Computed values

amorphous InGaZnO_x (In/Ga/Zn molar ratio 1/4/1), Ga atom (bonded to 5 O; 2.33 Å from the defect) at interstitial H (charge -1; as a hydroxyl; nearest metals Zn at 2.3 Å, Ga at 2.3 Å, In at 2.5 Å, Ga at 2.8 Å and Ga at 3.0 Å) by HSE06 on r2SCAN geometries (remark: such values missed their lab check; a learned potential made the glass; metals trap two of the electrons, and in HSE06 such forms are almost never as stable as charge +1) -> ⁷¹Ga NMR quadrupolar coupling parameter C_Q 23.6 MHz
amorphous gallium-zinc oxide (5:1 Ga:Zn), Ga atom (bonded to 5 O; to 4 O without the defect; 3.33 Å from the defect) at interstitial H (charge -1; as a hydroxyl; nearest metals Zn at 2.5 Å, Ga at 2.5 Å, Ga at 2.5 Å, Ga at 2.6 Å and Ga at 2.8 Å) by HSE06 on r2SCAN geometries (remark: such values missed their lab check; a learned potential made the glass; metals trap two of the electrons; includes a lasting rearrangement of the glass) -> ⁷¹Ga NMR quadrupolar coupling parameter C_Q 8.9 MHz
amorphous Ga2O3, Ga atom (bonded to 4 O; 4.00 Å from the defect) at an O vacancy holding two H (charge 0; as two H on metals; the missing O was bonded to 3 Ga; nearest metals Ga at 1.8 Å, Ga at 1.9 Å, Ga at 2.0 Å, Ga at 2.8 Å and Ga at 3.2 Å) by LAK on r2SCAN geometries (remark: such values missed their lab check; a learned potential made the glass) -> ⁷¹Ga NMR quadrupolar coupling parameter C_Q 13.7 MHz
amorphous gallium-zinc oxide (2:1 Ga:Zn), Ga atom (bonded to 5 O; 2.75 Å from the defect) at interstitial H (charge -1; as H on metal; nearest metals Ga at 1.5 Å, Ga at 2.6 Å, Ga at 2.8 Å, Ga at 3.1 Å and Zn at 3.1 Å) by LAK on r2SCAN geometries (remark: such values missed their lab check; a learned potential made the glass; usually not the lowest form at this charge; includes a lasting rearrangement of the glass) -> ⁷¹Ga NMR quadrupolar coupling parameter C_Q 15.0 MHz
amorphous In-Ga oxide (In:Ga = 1:5), Ga atom (bonded to 6 O at 1.94 to 2.15 Å), defect-free, quenched sample 7 by HSE06 on r2SCAN geometries (remark: such values missed their lab check; a learned potential made the glass) -> ⁷¹Ga NMR quadrupolar coupling parameter C_Q 10.9 MHz
amorphous InGaZnO_x (In/Ga/Zn molar ratio 2/3/1), Ga atom (bonded to 4 O; 3.56 Å from the defect) at an O vacancy (charge +2; the missing O was bonded to 1 In and 2 Ga; nearest metals Ga at 1.9 Å, In at 2.0 Å, Ga at 2.2 Å, In at 2.9 Å and Ga at 3.6 Å) by r2SCAN (remark: such values missed their lab check; a learned potential made the glass; includes a lasting rearrangement of the glass) -> ⁷¹Ga NMR quadrupolar coupling parameter C_Q -15.3 MHz, η (EFG) 0.70
amorphous InGaZnO4 cooled from the melt at 3 K/ps, Ga atom (bonded to 4 O; to 5 O without the defect; 2.46 Å from the defect) at an O vacancy holding one H (charge -1; as H on metal; the missing O was bonded to 2 Ga and 2 Zn; nearest metals Ga at 1.6 Å, Zn at 1.7 Å, Zn at 2.0 Å, Ga at 2.5 Å and Zn at 3.4 Å) by r2SCAN (remark: such values missed their lab check; a learned potential made the glass; it may ionize in a larger cell; metals trap two of the electrons, and in HSE06 such forms are almost never as stable as charge +1) -> ⁷¹Ga NMR quadrupolar coupling parameter C_Q 17.8 MHz, η (EFG) 0.79
amorphous Ga-Zn oxide (Ga:Zn = 1:1), Ga atom (bonded to 4 O; 3.87 Å from the defect) at interstitial H (charge -1; as a hydroxyl; nearest metals Zn at 2.4 Å, Zn at 2.5 Å, Ga at 2.6 Å, Ga at 2.7 Å and Zn at 2.7 Å) by r2SCAN (remark: such values missed their lab check; a learned potential made the glass; metals trap two of the electrons; includes a lasting rearrangement of the glass) -> ⁷¹Ga NMR quadrupolar coupling parameter C_Q 20.6 MHz, η (EFG) 0.86
amorphous indium-gallium oxide (1:2 In:Ga), Ga atom (bonded to 4 O at 1.82 to 1.98 Å), quenched, defect-free, sample ID 7 by HSE06 on r2SCAN geometries (remark: such values missed their lab check; a learned potential made the glass) -> ⁷¹Ga NMR quadrupolar coupling parameter C_Q -15.4 MHz
amorphous InGaZnO_x (In/Ga/Zn molar ratio 1/2/1), Ga atom (bonded to 5 O; 3.07 Å from the defect) at interstitial H (charge +1; as a hydroxyl; nearest metals Zn at 2.2 Å, Zn at 2.6 Å, Ga at 2.7 Å, Ga at 2.8 Å and In at 2.9 Å) by LAK on r2SCAN geometries (remark: such values missed their lab check; a learned potential made the glass) -> ⁷¹Ga NMR quadrupolar coupling parameter C_Q 17.8 MHz
amorphous indium-gallium oxide (1:1 In:Ga), Ga atom (bonded to 4 O at 1.83 to 1.87 Å), quenched, defect-free, sample ID 5 by r2SCAN (remark: such values missed their lab check; a learned potential made the glass; the sign means little, as η is near 1) -> ⁷¹Ga NMR quadrupolar coupling parameter C_Q -9.2 MHz, η (EFG) 0.91